Compound, System, Theory, Remark, Result
amorphous In-Ga-Zn-O (In:Ga:Zn = 1:2:1), "O atom (bonded to 2 In and 1 Ga at 1.82 to 2.16 Å), defect-free, quenched sample 1", HSE06 on r2SCAN geometries, such values missed their lab check; a learned potential made the glass, C_Q(¹⁷O) 4.81 MHz
amorphous In-Zn oxide (In:Zn = 1:1), "O atom (bonded to 3 In at 2.11 to 2.22 Å), defect-free, quenched sample 4", LAK on r2SCAN geometries, such values missed their lab check; a learned potential made the glass, C_Q(¹⁷O) 2.90 MHz
amorphous ternary oxide containing indium and gallium in a mole ratio of 1 to 1, "O atom (bonded to 2 In and 1 Ga; 2.80 Å from the defect) at an O vacancy (charge 0; the missing O was bonded to 3 Ga; nearest metals Ga at 1.5 Å, Ga at 1.7 Å, Ga at 2.5 Å, In at 3.0 Å and Ga at 3.3 Å)", HSE06 on r2SCAN geometries, "such values missed their lab check; a learned potential made the glass; the sign means little, as η is near 1", C_Q(¹⁷O) 4.23 MHz
amorphous In-Ga-Zn-O (In:Ga:Zn = 1:1:4), "O atom (bonded to 1 In and 3 Zn; 3.47 Å from the defect) at an O vacancy holding one H (charge -1; as H on metal; the missing O was bonded to 1 In and 3 Zn; nearest metals Ga at 1.5 Å, In at 1.8 Å, Zn at 2.5 Å, Zn at 2.6 Å and Zn at 3.3 Å)", LAK on r2SCAN geometries, "such values missed their lab check; a learned potential made the glass; metals trap two of the electrons, and in HSE06 such forms are almost never as stable as charge +1", C_Q(¹⁷O) -1.67 MHz
amorphous InGaZnO4 (cooled at 3 K/ps), "O atom (bonded to 1 In and 3 Zn at 1.92 to 2.12 Å), defect-free, quenched sample 4", DFT (r2SCAN), such values missed their lab check; a learned potential made the glass, C_Q(¹⁷O) 3.22 MHz; asymmetry parameter of the nuclear quadrupole interaction 0.32
amorphous In-Ga-Zn-O (In:Ga:Zn = 5:1:6), "O atom (bonded to 2 In and 1 Zn; 2.86 Å from the defect) at interstitial H (charge +1; as a hydroxyl; nearest metals Zn at 2.3 Å, Zn at 2.5 Å, In at 2.5 Å, In at 2.7 Å and In at 2.9 Å)", LAK on r2SCAN geometries, such values missed their lab check; a learned potential made the glass, C_Q(¹⁷O) 4.28 MHz
amorphous ternary oxide containing indium and gallium in a mole ratio of 2 to 1, "O atom (bonded to 2 In and 1 Ga; 3.57 Å from the defect) at an O vacancy (charge 0; the missing O was bonded to 1 In and 2 Ga; nearest metals In at 1.7 Å, Ga at 1.8 Å, Ga at 2.5 Å, Ga at 3.3 Å and In at 3.4 Å)", DFT (r2SCAN), such values missed their lab check; a learned potential made the glass; includes a lasting rearrangement of the glass, C_Q(¹⁷O) -5.37 MHz; asymmetry parameter of the nuclear quadrupole interaction 0.70
amorphous In-Ga-Zn-O (In:Ga:Zn = 5:1:3), "O atom (bonded to 2 In and 1 Ga; 2.69 Å from the defect) at an O vacancy (charge 0; the missing O was bonded to 1 Ga and 2 Zn; nearest metals Ga at 1.6 Å, Zn at 1.7 Å, Zn at 1.8 Å, In at 3.0 Å and Ga at 3.4 Å)", HSE06 on r2SCAN geometries, such values missed their lab check; a learned potential made the glass, C_Q(¹⁷O) 4.93 MHz
amorphous In-Ga-Zn-O (In:Ga:Zn = 2:1:2), "O atom (bonded to 1 In and 3 Ga; 3.34 Å from the defect) at interstitial H (charge +1; as a hydroxyl; nearest metals Ga at 2.3 Å, Zn at 2.4 Å, Ga at 2.5 Å, Ga at 2.9 Å and In at 3.3 Å)", LAK on r2SCAN geometries, such values missed their lab check; a learned potential made the glass; includes a lasting rearrangement of the glass, C_Q(¹⁷O) -2.21 MHz
amorphous In-Ga oxide (In:Ga = 3:1), "O atom (bonded to 4 In; 3.97 Å from the defect) at interstitial H (charge -1; as a hydroxyl; nearest metals Ga at 2.5 Å, In at 2.6 Å, In at 2.9 Å, Ga at 3.0 Å and In at 3.1 Å)", DFT (r2SCAN), "such values missed their lab check; a learned potential made the glass; metals trap two of the electrons, and in HSE06 such forms are almost never as stable as charge +1", C_Q(¹⁷O) 1.84 MHz; asymmetry parameter of the nuclear quadrupole interaction 0.32
amorphous In-Ga-Zn-O (In:Ga:Zn = 3:1:1), "O atom (bonded to 3 In; 3.45 Å from the defect) at an O vacancy (charge +2; the missing O was bonded to 4 In; nearest metals In at 2.3 Å, In at 2.4 Å, In at 2.5 Å, In at 2.6 Å and In at 3.6 Å)", DFT (r2SCAN), such values missed their lab check; a learned potential made the glass, C_Q(¹⁷O) 4.43 MHz; asymmetry parameter of the nuclear quadrupole interaction 0.49
amorphous Ga-Zn oxide (Ga:Zn = 1:1), "O atom (bonded to 2 Ga and 1 Zn; 3.08 Å from the defect) at interstitial H (charge -1; as H on metal; nearest metals Zn at 1.6 Å, Zn at 1.9 Å, Ga at 2.2 Å, Ga at 3.0 Å and Ga at 3.1 Å)", LAK on r2SCAN geometries, such values missed their lab check; a learned potential made the glass; usually not the lowest form at this charge, C_Q(¹⁷O) 4.64 MHz
Ga2O3 in the amorphous state, "O atom (bonded to 3 Ga at 1.88 to 1.96 Å), defect-free, quenched sample 2", DFT (r2SCAN), such values missed their lab check; a learned potential made the glass, C_Q(¹⁷O) 5.58 MHz; asymmetry parameter of the nuclear quadrupole interaction 0.53
amorphous In-Ga-Zn-O (In:Ga:Zn = 1:1:2), "O atom (neighbours Zn at 1.83 Å (which has 3 O), Ga at 1.85 Å (4 O), Zn at 1.95 Å (5 O); 3.45 Å from the defect) at an O vacancy holding one H (charge -1; as H on metal; the missing O was bonded to 1 Ga and 2 Zn; nearest metals Ga at 1.8 Å, Zn at 2.0 Å, Zn at 2.6 Å, Zn at 3.2 Å and Zn at 3.7 Å)", DFT (r2SCAN), "such values missed their lab check; a learned potential made the glass; it may ionize in a larger cell; metals trap two of the electrons, and in HSE06 such forms are almost never as stable as charge +1; includes a lasting rearrangement of the glass", C_Q(¹⁷O) 4.58 MHz; asymmetry parameter of the nuclear quadrupole interaction 0.49
amorphous In-Ga-Zn-O (In:Ga:Zn = 2:1:1), "O atom (bonded to 3 In and 1 Zn; 3.66 Å from the defect) at interstitial H (charge +1; as a hydroxyl; nearest metals In at 2.6 Å, Ga at 2.6 Å, In at 2.7 Å, Ga at 2.8 Å and In at 2.8 Å)", HSE06 on r2SCAN geometries, such values missed their lab check; a learned potential made the glass, C_Q(¹⁷O) 2.37 MHz
amorphous In-Ga-Zn-O (In:Ga:Zn = 1:3:6), "O atom (bonded to 1 Ga and 2 Zn; 2.66 Å from the defect) at interstitial H (charge -1; as a hydroxyl; nearest metals Zn at 2.5 Å, Ga at 2.5 Å, In at 2.6 Å, Zn at 2.6 Å and Zn at 2.9 Å)", LAK on r2SCAN geometries, "such values missed their lab check; a learned potential made the glass; metals trap two of the electrons, and in HSE06 such forms are almost never as stable as charge +1; includes a lasting rearrangement of the glass", C_Q(¹⁷O) 4.18 MHz
amorphous In-Ga-Zn-O (In:Ga:Zn = 2:2:1), "O atom (bonded to 2 In and 1 Ga; 3.40 Å from the defect) at interstitial H (charge -1; as H on metal; nearest metals In at 1.7 Å, In at 3.1 Å, In at 3.2 Å, Ga at 3.4 Å and Ga at 3.5 Å)", LAK on r2SCAN geometries, such values missed their lab check; a learned potential made the glass; usually not the lowest form at this charge; includes a lasting rearrangement of the glass, C_Q(¹⁷O) 5.54 MHz
amorphous In-Ga-Zn-O (In:Ga:Zn = 4:2:3), "O atom (bonded to 1 In, 1 Ga and 1 Zn; 2.60 Å from the defect) at interstitial H (charge -1; as H on metal; nearest metals In at 1.9 Å, Ga at 2.0 Å, Ga at 2.1 Å, Ga at 2.8 Å and Zn at 3.4 Å)", DFT (r2SCAN), such values missed their lab check; a learned potential made the glass; usually not the lowest form at this charge, C_Q(¹⁷O) 5.51 MHz; asymmetry parameter of the nuclear quadrupole interaction 0.62
amorphous In-Ga-Zn-O (In:Ga:Zn = 2:3:1), "O atom (bonded to 1 In, 1 Ga and 1 Zn; 3.52 Å from the defect) at an O vacancy holding one H (charge +1; as H on metal; the missing O was bonded to 2 In, 1 Ga and 1 Zn; nearest metals Ga at 1.8 Å, In at 2.1 Å, Zn at 2.5 Å, In at 2.5 Å and In at 3.6 Å)", HSE06 on r2SCAN geometries, such values missed their lab check; a learned potential made the glass, C_Q(¹⁷O) 5.58 MHz
amorphous ternary oxide containing indium and zinc in a mole ratio of 1 to 3, "O atom (bonded to 2 In and 2 Zn; 2.86 Å from the defect) at an O vacancy (charge 0; the missing O was bonded to 2 In and 1 Zn; nearest metals Zn at 1.6 Å, In at 1.9 Å, In at 2.3 Å, Zn at 2.7 Å and Zn at 3.1 Å)", LAK on r2SCAN geometries, such values missed their lab check; a learned potential made the glass; it may ionize in a larger cell, C_Q(¹⁷O) 1.16 MHz
amorphous In-Ga-Zn oxide (In:Ga:Zn = 10:1:1), "O atom (bonded to 3 In; to 4 In without the defect; 3.72 Å from the defect) at interstitial H (charge -1; as a hydroxyl; nearest metals In at 2.6 Å, Ga at 2.7 Å, In at 2.7 Å, In at 3.1 Å and Zn at 3.2 Å)", DFT (r2SCAN), "such values missed their lab check; a learned potential made the glass; metals trap two of the electrons, and in HSE06 such forms are almost never as stable as charge +1; includes a lasting rearrangement of the glass; the sign means little, as η is near 1", C_Q(¹⁷O) 4.40 MHz; asymmetry parameter of the nuclear quadrupole interaction 0.98
amorphous In-Ga-Zn-O (In:Ga:Zn = 3:1:2), "O atom (bonded to 1 Ga and 2 Zn at 1.80 to 1.89 Å), defect-free, quenched sample 6", HSE06 on r2SCAN geometries, such values missed their lab check; a learned potential made the glass, C_Q(¹⁷O) 4.98 MHz
amorphous In-Zn oxide (In:Zn = 5:1), "O atom (bonded to 4 In; 3.78 Å from the defect) at interstitial H (charge -1; as a hydroxyl; nearest metals Zn at 2.5 Å, In at 2.6 Å, In at 2.8 Å, In at 2.9 Å and In at 2.9 Å)", LAK on r2SCAN geometries, "such values missed their lab check; a learned potential made the glass; it may ionize in a larger cell; metals trap two of the electrons, and in HSE06 such forms are almost never as stable as charge +1; includes a lasting rearrangement of the glass", C_Q(¹⁷O) 2.80 MHz
amorphous In-Ga-Zn-O (In:Ga:Zn = 4:1:1), "O atom (bonded to 3 In; 3.81 Å from the defect) at an O vacancy holding one H (charge +1; as H on metal; the missing O was bonded to 4 In; nearest metals In at 2.0 Å, In at 2.1 Å, In at 2.2 Å, In at 2.8 Å and In at 3.7 Å)", DFT (r2SCAN), such values missed their lab check; a learned potential made the glass, C_Q(¹⁷O) 4.76 MHz; asymmetry parameter of the nuclear quadrupole interaction 0.53
In2O3 in the amorphous state, "O atom (bonded to 4 In; 2.98 Å from the defect) (the higher in coupling of 2 such) at an O vacancy holding one H (charge +1; as H on metal; the missing O was bonded to 3 In; nearest metals In at 2.3 Å, In at 2.7 Å, In at 2.8 Å, In at 2.8 Å and In at 3.6 Å)", HSE06 on r2SCAN geometries, such values missed their lab check; a learned potential made the glass, C_Q(¹⁷O) 2.86 MHz
amorphous ternary oxide containing gallium and zinc in a mole ratio of 2 to 1, "O atom (bonded to 2 Ga and 2 Zn; 3.77 Å from the defect) at interstitial H (charge +1; as a hydroxyl; nearest metals Ga at 2.4 Å, Zn at 2.5 Å, Zn at 2.5 Å, Ga at 2.7 Å and Ga at 2.8 Å)", DFT (r2SCAN), "such values missed their lab check; a learned potential made the glass; the sign means little, as η is near 1", C_Q(¹⁷O) -2.39 MHz; asymmetry parameter of the nuclear quadrupole interaction 0.95
amorphous In-Ga-Zn oxide (In:Ga:Zn = 1:3:2), "O atom (bonded to 2 Ga and 1 Zn at 1.83 to 1.99 Å) (the lower in coupling of 2 such), defect-free, quenched sample 4", HSE06 on r2SCAN geometries, such values missed their lab check; a learned potential made the glass, C_Q(¹⁷O) 3.12 MHz
amorphous ternary oxide containing indium and zinc in a mole ratio of 2 to 1, "O atom (bonded to 3 In and 1 Zn at 2.03 to 2.16 Å), defect-free, quenched sample 1", HSE06 on r2SCAN geometries, "such values missed their lab check; a learned potential made the glass; the sign means little, as η is near 1", C_Q(¹⁷O) 3.23 MHz
amorphous Ga-Zn oxide (Ga:Zn = 1:2), "O atom (bonded to 2 Ga and 1 Zn at 1.82 to 2.05 Å), defect-free, quenched sample 2", DFT (r2SCAN), "such values missed their lab check; a learned potential made the glass; the sign means little, as η is near 1", C_Q(¹⁷O) 5.07 MHz; asymmetry parameter of the nuclear quadrupole interaction 0.94
amorphous ternary oxide containing indium and gallium in a mole ratio of 1 to 5, "O atom (bonded to 4 Ga; to 3 Ga without the defect; 3.11 Å from the defect) at an O vacancy holding one H (charge -1; as H on metal; the missing O was bonded to 3 Ga; nearest metals Ga at 2.1 Å, Ga at 2.2 Å, Ga at 2.3 Å, Ga at 3.1 Å and Ga at 3.7 Å)", LAK on r2SCAN geometries, "such values missed their lab check; a learned potential made the glass; metals trap two of the electrons, and in HSE06 such forms are almost never as stable as charge +1; includes a lasting rearrangement of the glass", C_Q(¹⁷O) 2.69 MHz